Simulation summary

InGaZnO₄ in the amorphous state, O atom (bonded to 2 In, 1 Ga and 1 Zn; 3.36 Å from the defect) at an O vacancy holding one H (charge -1; as H on metal; the missing O was bonded to 3 In and 1 Ga; nearest metals Ga at 2.0 Å, Ga at 2.2 Å, In at 2.3 Å, In at 2.3 Å and In at 2.9 Å) by HSE06 on r2SCAN geometries (remark: such values missed their lab check; a learned potential made the glass; metals trap two of the electrons, and in HSE06 such forms are almost never as stable as charge +1; includes a lasting rearrangement of the glass) → NQCC C_Q for ¹⁷O 2.57 MHz